Relaxed structures from a DFT study of interstitial Ni at the As core of the perfect 60° dislocation in GaAs (F-43m)

They can include metastable forms and reference structures, such as a clean host or a free molecule. Learned potentials proposed many of the starting structures, and made any amorphous part.

The defect in the dipole's cell (As288Ga288Ni, charge -2), relaxed in r2SCAN:
577
Lattice="18.9511 -19.7375 -0.8986 22.6495 19.7375 0.508 0 0 16.0337" pbc="T T T"
As 24.824 -0.431 -0.229
As 23.018 -3.709 0.009
Ga 18.34 -2.879 0.003
Ga 25.325 -2.869 0.008
Ga 23.184 -6.171 0.14
As 16.101 -3.75 0.096
As 20.644 -16.861 0.203
Ga 23.022 -16.029 0.199
As 23.19 -13.562 0.232
As 25.607 -10.276 0.229
Ga 20.929 -9.453 0.22
As 20.876 -6.993 0.163
As 27.959 -6.921 0.205
Ga 16.267 -6.193 0.227
As 30.344 -3.436 0.179
As 11.183 -0.727 0.245
Ga 16.123 -16.037 0.263
As 16.278 -13.583 0.324
Ga 25.553 -12.765 0.252
Ga 18.581 -12.742 0.262
As 18.625 -10.286 0.265
Ga 27.954 -9.437 0.273
Ga 30.301 -5.984 0.282
Ga 14.069 -9.484 0.387
As 14.013 -7.061 0.394
Ga 11.645 -3.098 0.401
As 11.784 -10.289 0.514
Ga 32.877 -2.737 0.498
Ga 9.469 -6.379 0.621
As 7.156 -7.055 0.724
As 9.452 -3.999 0.74
As 40.427 -0.437 0.659
As 33.52 -0.318 0.723
Ga 35.921 0.441 0.675
As 36.466 2.867 0.833
Ga 5.142 -2.863 0.867
As 5.599 -0.436 1.019
Ga 1.19 0.442 1.045
Ga 7.971 0.353 1.043
Ga 32.134 3.964 1.01
Ga 34.442 7.041 0.962
As 8.794 2.734 1.123
As 32.129 6.356 1.064
As 29.896 3.116 1.166
Ga 29.811 10.276 1.166
Ga 11.345 3.437 1.296
As 11.315 5.995 1.26
Ga 13.65 6.927 1.341
Ga 27.561 7.079 1.253
As 13.658 9.446 1.282
As 27.519 9.498 1.264
Ga 25.321 13.588 1.341
Ga 25.452 3.741 1.413
As 18.411 6.154 1.417
As 25.314 6.188 1.357
Ga 20.715 6.983 1.41
As 20.67 9.444 1.382
Ga 16.002 10.274 1.356
Ga 22.972 10.281 1.355
As 23.021 12.737 1.381
As 16.063 12.76 1.358
Ga 18.421 13.559 1.4
As 25.482 16.038 1.414
As 16.264 2.839 1.482
As 23.216 2.86 1.51
Ga 18.565 3.688 1.503
As 18.621 16.021 1.458
Ga 20.99 16.865 1.468
As 14.456 -0.528 1.583
Ga 16.695 0.39 1.676
Ga 23.624 0.419 1.734
As 21.369 -0.441 1.753
As 28.275 -0.355 1.775
As 19.523 -3.716 2.028
Ga 21.8 -2.881 1.986
Ga 30.282 0.886 2.028
As 26.608 -3.654 2.054
Ga 14.93 -2.926 2.082
Ga 28.956 -2.762 2.119
Ga 19.535 -16.025 2.217
Ga 22.04 -12.736 2.237
As 22.094 -10.27 2.226
Ga 24.424 -9.453 2.224
As 17.422 -7.014 2.229
As 24.391 -6.978 2.16
Ga 19.701 -6.171 2.159
Ga 26.718 -6.133 2.185
As 17.202 -16.884 2.254
As 19.711 -13.565 2.258
Ga 15.18 -12.735 2.342
As 29.12 -10.316 2.296
Ga 17.484 -9.461 2.274
As 31.478 -6.885 2.316
As 15.201 -10.301 2.373
Ga 12.874 -6.263 2.42
As 12.748 -3.848 2.416
Ga 10.638 -9.515 2.542
Ga 33.854 -6.118 2.458
As 34.021 -3.639 2.507
Ni 11.054 -0.565 2.488
As 10.614 -7.115 2.602
Ga 36.45 -2.863 2.57
As 36.981 -0.433 2.67
Ga 39.352 0.419 2.672
Ga 6.064 -6.211 2.751
As 6.14 -3.784 2.844
Ga 8.434 -3.081 2.775
Ga 32.571 0.717 2.766
Ga 35.459 3.782 2.858
As 35.539 6.207 2.942
As 8.89 -0.696 2.998
As 2.265 -0.415 3.044
As 33.169 3.078 2.981
Ga 4.643 0.434 3.077
As 5.204 2.861 3.1
Ga 7.651 3.62 3.129
Ga 30.994 7.117 3.093
As 30.965 9.52 3.148
Ga 28.766 3.911 3.184
As 7.761 6.112 3.162
As 28.715 6.321 3.241
Ga 10.141 6.894 3.239
As 12.699 2.739 3.34
Ga 12.489 10.326 3.267
Ga 26.39 10.307 3.284
As 26.417 12.741 3.329
As 26.602 2.915 3.422
Ga 15.01 3.663 3.445
As 14.891 6.142 3.368
As 21.885 6.16 3.419
Ga 17.216 6.978 3.408
Ga 24.163 7.007 3.366
As 17.186 9.451 3.368
As 24.111 9.456 3.352
Ga 19.512 10.269 3.386
As 19.572 12.732 3.401
Ga 21.898 13.567 3.397
Ga 24.425 16.892 3.441
Ga 13.228 0.3 3.508
As 19.774 2.858 3.531
Ga 22.047 3.703 3.5
As 22.093 16.024 3.461
As 17.911 -0.444 3.731
Ga 20.17 0.41 3.719
Ga 27.049 0.496 3.73
As 24.823 -0.43 3.78
As 23.018 -3.708 4.018
Ga 18.34 -2.879 4.011
Ga 25.325 -2.869 4.016
Ga 23.183 -6.171 4.148
As 16.103 -3.755 4.1
As 20.646 -16.861 4.212
Ga 23.025 -16.028 4.208
As 23.19 -13.561 4.239
As 25.607 -10.277 4.237
Ga 20.929 -9.452 4.228
As 20.876 -6.992 4.171
As 27.959 -6.92 4.213
Ga 16.27 -6.196 4.234
As 30.344 -3.435 4.187
Ga 16.123 -16.036 4.271
As 16.278 -13.582 4.332
Ga 25.554 -12.766 4.26
Ga 18.58 -12.741 4.27
As 18.624 -10.285 4.273
Ga 27.953 -9.437 4.281
Ga 30.301 -5.983 4.291
Ga 14.071 -9.488 4.393
As 14.017 -7.068 4.4
As 11.785 -10.289 4.52
Ga 11.668 -2.993 4.459
Ga 32.876 -2.736 4.507
Ga 9.477 -6.334 4.63
As 7.167 -7.037 4.732
As 9.474 -3.945 4.741
As 11.287 -0.613 4.678
As 40.429 -0.436 4.667
As 33.52 -0.317 4.731
Ga 35.92 0.442 4.683
As 36.466 2.867 4.841
Ga 5.17 -2.851 4.879
Ga 32.133 3.964 5.018
Ga 34.442 7.041 4.969
As 5.743 -0.442 5.067
Ga 8.199 0.339 5.073
Ga 1.193 0.441 5.053
As 8.837 2.755 5.14
As 32.129 6.356 5.072
As 29.896 3.117 5.174
Ga 29.818 10.291 5.175
Ga 11.37 3.468 5.298
As 11.32 6.013 5.268
Ga 13.657 6.933 5.35
Ga 27.564 7.085 5.262
As 13.66 9.45 5.292
As 27.524 9.506 5.273
Ga 25.454 3.744 5.422
As 18.412 6.156 5.425
As 25.317 6.191 5.366
Ga 20.716 6.985 5.42
As 20.672 9.446 5.39
Ga 16.004 10.276 5.365
Ga 22.975 10.284 5.364
As 23.027 12.74 5.391
As 16.065 12.761 5.367
Ga 18.422 13.56 5.409
Ga 25.329 13.594 5.351
As 25.503 16.044 5.426
As 16.268 2.839 5.489
As 23.217 2.862 5.519
Ga 18.567 3.691 5.513
As 18.622 16.022 5.467
Ga 20.991 16.866 5.477
As 14.5 -0.533 5.597
Ga 16.721 0.396 5.706
Ga 23.624 0.42 5.744
As 21.368 -0.439 5.764
As 28.275 -0.355 5.783
As 19.523 -3.716 6.036
Ga 21.8 -2.88 5.994
Ga 30.282 0.886 6.034
As 26.608 -3.654 6.062
Ga 14.94 -2.938 6.093
Ga 28.956 -2.763 6.127
Ga 19.536 -16.024 6.223
Ga 22.04 -12.735 6.244
As 22.094 -10.27 6.234
Ga 24.425 -9.453 6.231
As 17.423 -7.014 6.238
As 24.391 -6.978 6.168
Ga 19.701 -6.171 6.168
Ga 26.718 -6.133 6.193
As 17.202 -16.884 6.261
As 19.71 -13.564 6.266
As 29.12 -10.315 6.306
Ga 17.484 -9.46 6.283
As 31.477 -6.885 6.324
Ga 15.18 -12.735 6.351
As 15.201 -10.3 6.382
Ga 12.884 -6.289 6.432
As 12.768 -3.887 6.421
Ga 10.637 -9.515 6.545
Ga 33.854 -6.117 6.467
As 34.02 -3.638 6.515
As 10.614 -7.115 6.603
Ga 36.45 -2.862 6.578
As 36.98 -0.433 6.677
Ga 39.352 0.419 6.678
Ga 6.073 -6.204 6.762
Ga 8.457 -3.093 6.801
Ga 32.569 0.717 6.773
As 6.155 -3.774 6.86
Ga 35.458 3.782 6.866
As 2.279 -0.414 7.045
As 33.168 3.078 6.989
As 35.538 6.208 6.95
As 9.046 -0.73 7.129
Ga 4.661 0.432 7.062
As 5.208 2.861 7.106
Ga 7.655 3.619 7.141
Ga 30.994 7.117 7.101
Ga 28.766 3.911 7.193
As 7.763 6.111 7.17
As 28.715 6.32 7.249
As 30.965 9.52 7.156
As 12.676 2.709 7.334
Ga 10.141 6.897 7.25
Ga 12.489 10.327 7.277
Ga 26.394 10.312 7.293
As 26.425 12.747 7.338
Ga 13.141 0.239 7.449
As 26.602 2.916 7.431
Ga 14.996 3.636 7.45
As 14.882 6.122 7.376
As 21.887 6.161 7.428
Ga 17.209 6.967 7.416
Ga 24.165 7.009 7.375
As 17.182 9.443 7.377
As 24.115 9.459 7.36
Ga 19.509 10.265 7.395
As 19.572 12.73 7.41
Ga 21.899 13.567 7.405
Ga 24.43 16.892 7.446
As 19.775 2.858 7.54
Ga 22.048 3.704 7.509
As 22.097 16.024 7.468
Ga 20.176 0.413 7.737
Ga 27.05 0.497 7.738
As 17.921 -0.446 7.754
As 24.824 -0.429 7.789
As 23.019 -3.708 8.026
Ga 18.345 -2.882 8.023
Ga 25.326 -2.868 8.025
As 16.109 -3.755 8.115
As 20.646 -16.86 8.218
Ga 23.025 -16.028 8.214
As 23.19 -13.561 8.247
As 25.607 -10.276 8.245
Ga 20.929 -9.452 8.236
As 20.877 -6.992 8.179
As 27.958 -6.92 8.222
Ga 16.272 -6.196 8.245
Ga 23.184 -6.17 8.156
As 30.343 -3.436 8.196
Ga 16.122 -16.037 8.277
As 16.278 -13.583 8.338
Ga 25.554 -12.766 8.267
Ga 18.58 -12.74 8.277
As 18.625 -10.284 8.281
Ga 27.953 -9.436 8.29
Ga 30.3 -5.983 8.299
Ga 14.073 -9.493 8.406
As 14.022 -7.074 8.417
Ga 11.654 -3.034 8.431
As 11.14 -0.659 8.426
As 11.784 -10.288 8.526
Ga 32.875 -2.737 8.514
Ga 9.475 -6.369 8.639
As 7.162 -7.048 8.742
As 40.431 -0.436 8.671
As 33.516 -0.317 8.738
Ga 35.916 0.442 8.689
As 9.472 -3.987 8.761
As 36.465 2.867 8.848
Ga 5.167 -2.855 8.892
Ga 32.134 3.964 9.026
Ga 34.441 7.042 8.976
As 5.706 -0.439 9.081
Ga 8.128 0.342 9.107
Ga 1.198 0.442 9.051
As 32.129 6.356 9.08
As 8.822 2.747 9.155
As 29.896 3.116 9.182
Ga 29.814 10.282 9.183
Ga 11.361 3.453 9.301
As 11.317 6.003 9.275
Ga 27.562 7.082 9.27
As 13.659 9.445 9.299
As 27.522 9.501 9.282
Ga 25.454 3.743 9.431
As 18.408 6.15 9.433
As 25.316 6.19 9.374
Ga 13.653 6.926 9.357
Ga 20.713 6.982 9.427
As 20.671 9.443 9.399
Ga 16.002 10.273 9.373
Ga 22.974 10.283 9.372
As 23.027 12.739 9.399
As 16.064 12.759 9.375
Ga 18.421 13.559 9.416
Ga 25.329 13.593 9.359
As 25.5 16.043 9.435
As 16.259 2.833 9.496
As 23.217 2.861 9.528
Ga 18.561 3.684 9.52
As 18.622 16.021 9.474
Ga 20.992 16.866 9.482
As 14.448 -0.546 9.58
Ga 16.677 0.385 9.701
As 21.374 -0.441 9.777
As 28.276 -0.355 9.791
Ga 23.628 0.421 9.755
As 19.527 -3.719 10.047
Ga 21.803 -2.882 10.005
Ga 30.283 0.887 10.045
As 26.608 -3.654 10.071
Ga 14.935 -2.929 10.099
Ga 28.956 -2.762 10.136
Ga 19.533 -16.022 10.229
As 22.093 -10.268 10.241
Ga 24.424 -9.451 10.239
As 17.425 -7.015 10.248
As 24.39 -6.976 10.176
Ga 19.704 -6.173 10.178
Ga 26.718 -6.132 10.202
As 17.2 -16.884 10.268
As 19.709 -13.563 10.273
Ga 22.039 -12.733 10.251
As 29.12 -10.318 10.313
Ga 17.485 -9.462 10.292
As 31.477 -6.887 10.332
Ga 15.182 -12.741 10.36
As 15.205 -10.308 10.391
Ga 12.873 -6.272 10.431
As 12.754 -3.86 10.42
Ga 33.853 -6.119 10.474
As 34.019 -3.639 10.522
Ga 10.64 -9.522 10.556
As 10.614 -7.124 10.617
Ga 36.448 -2.863 10.584
As 36.976 -0.433 10.682
Ga 39.346 0.42 10.679
Ga 6.073 -6.206 10.771
Ga 8.46 -3.095 10.809
Ga 32.571 0.717 10.783
As 6.157 -3.775 10.87
Ga 35.459 3.781 10.874
As 33.169 3.078 10.997
As 35.539 6.207 10.957
As 9.044 -0.729 11.13
As 2.263 -0.413 11.053
Ga 4.638 0.439 11.078
As 5.201 2.864 11.116
Ga 30.995 7.115 11.109
Ga 7.648 3.622 11.154
Ga 28.767 3.91 11.201
As 7.759 6.113 11.178
As 30.966 9.517 11.164
As 12.674 2.703 11.342
As 28.715 6.319 11.258
Ga 10.14 6.893 11.258
Ga 12.489 10.324 11.284
Ga 26.393 10.31 11.301
As 26.424 12.746 11.347
As 26.602 2.915 11.439
As 14.88 6.12 11.384
As 21.885 6.159 11.436
Ga 17.208 6.965 11.424
Ga 24.163 7.008 11.383
As 17.181 9.441 11.385
As 24.113 9.458 11.369
Ga 19.508 10.263 11.403
As 19.57 12.728 11.417
Ga 21.897 13.565 11.413
Ga 13.148 0.235 11.465
As 19.771 2.857 11.548
Ga 14.992 3.636 11.459
Ga 22.046 3.702 11.517
As 22.093 16.023 11.476
Ga 24.424 16.892 11.453
As 17.905 -0.448 11.746
Ga 20.165 0.41 11.738
Ga 27.053 0.496 11.747
As 24.827 -0.43 11.798
As 23.02 -3.709 12.036
Ga 18.341 -2.882 12.028
Ga 25.327 -2.869 12.034
As 16.103 -3.754 12.12
As 20.639 -16.86 12.224
Ga 23.017 -16.021 12.221
Ga 20.929 -9.453 12.246
As 20.877 -6.993 12.189
As 27.959 -6.921 12.23
Ga 23.185 -6.171 12.166
As 30.344 -3.436 12.204
Ga 16.123 -16.038 12.288
As 23.187 -13.556 12.254
Ga 25.551 -12.76 12.274
Ga 18.58 -12.741 12.288
As 18.625 -10.286 12.291
As 25.606 -10.273 12.252
Ga 27.953 -9.437 12.299
Ga 16.271 -6.195 12.252
Ga 30.301 -5.983 12.307
As 16.279 -13.584 12.35
Ga 14.073 -9.495 12.407
As 14.02 -7.075 12.409
Ga 11.644 -3.027 12.442
As 11.138 -0.651 12.426
As 11.786 -10.294 12.536
Ga 32.876 -2.737 12.523
Ga 9.473 -6.37 12.649
As 40.413 -0.436 12.674
As 33.52 -0.317 12.747
Ga 35.921 0.442 12.699
As 7.16 -7.05 12.75
As 9.467 -3.987 12.773
Ga 5.158 -2.856 12.898
As 36.466 2.867 12.857
Ga 32.134 3.962 13.035
Ga 34.442 7.037 12.985
As 5.686 -0.439 13.085
Ga 8.111 0.332 13.1
Ga 1.168 0.446 13.05
As 32.13 6.354 13.089
As 8.812 2.741 13.162
As 29.897 3.115 13.191
Ga 29.814 10.28 13.191
Ga 11.35 3.448 13.303
As 11.315 6 13.284
Ga 27.562 7.081 13.278
As 13.658 9.444 13.308
As 27.521 9.5 13.29
Ga 25.453 3.742 13.438
As 18.408 6.15 13.442
As 25.315 6.189 13.382
Ga 13.651 6.924 13.365
Ga 20.713 6.981 13.436
As 20.669 9.443 13.407
Ga 16.001 10.272 13.38
Ga 22.972 10.282 13.38
As 23.024 12.738 13.407
As 16.062 12.758 13.383
Ga 18.419 13.557 13.424
Ga 25.326 13.59 13.367
As 25.494 16.041 13.442
As 16.258 2.833 13.504
As 23.217 2.86 13.535
Ga 18.56 3.685 13.528
As 18.618 16.02 13.481
Ga 20.985 16.864 13.488
As 14.45 -0.541 13.593
Ga 16.683 0.385 13.702
As 21.369 -0.441 13.778
As 28.277 -0.356 13.801
Ga 23.625 0.419 13.76
Ga 21.8 -2.882 14.012
As 19.522 -3.717 14.054
As 26.609 -3.655 14.08
Ga 14.936 -2.929 14.108
Ga 28.957 -2.763 14.144
Ga 30.284 0.885 14.054
Ga 19.535 -16.025 14.24
Ga 24.424 -9.453 14.249
As 24.391 -6.978 14.186
Ga 19.701 -6.172 14.185
Ga 26.719 -6.133 14.21
As 17.201 -16.885 14.279
As 19.71 -13.566 14.284
Ga 22.04 -12.735 14.262
As 22.094 -10.27 14.252
As 29.12 -10.318 14.322
Ga 17.483 -9.46 14.301
As 17.422 -7.013 14.256
As 31.477 -6.886 14.34
Ga 15.18 -12.735 14.369
As 15.2 -10.299 14.401
Ga 12.878 -6.293 14.428
As 12.764 -3.887 14.408
Ga 33.853 -6.118 14.483
As 34.02 -3.639 14.531
Ga 10.638 -9.526 14.564
As 10.614 -7.129 14.623
Ga 36.449 -2.863 14.595
As 36.98 -0.433 14.694
Ga 39.352 0.418 14.696
Ga 6.069 -6.209 14.778
Ga 8.446 -3.093 14.816
Ga 32.572 0.717 14.792
As 6.146 -3.779 14.876
Ga 35.46 3.781 14.884
As 2.224 -0.413 15.048
As 33.169 3.078 15.007
As 35.539 6.207 14.968
As 8.983 -0.717 15.143
Ga 4.577 0.449 15.055
As 5.191 2.865 15.117
Ga 30.994 7.112 15.117
Ga 7.642 3.631 15.158
Ga 28.766 3.908 15.21
As 7.756 6.119 15.182
As 30.964 9.514 15.172
As 28.714 6.317 15.266
Ga 10.139 6.891 15.268
Ga 12.488 10.325 15.292
Ga 26.392 10.309 15.309
As 12.675 2.729 15.357
As 26.601 2.914 15.447
As 14.882 6.126 15.394
As 21.886 6.159 15.444
Ga 17.21 6.968 15.434
Ga 24.164 7.007 15.391
As 17.181 9.443 15.393
As 24.112 9.457 15.377
Ga 19.508 10.264 15.411
As 19.568 12.728 15.425
As 26.42 12.744 15.355
Ga 21.894 13.564 15.421
Ga 13.212 0.298 15.492
Ga 15.003 3.645 15.471
Ga 22.047 3.703 15.525
As 22.085 16.022 15.482
Ga 24.414 16.888 15.458
As 19.773 2.858 15.555
As 17.91 -0.445 15.75
Ga 20.169 0.412 15.743
Ga 27.05 0.495 15.755
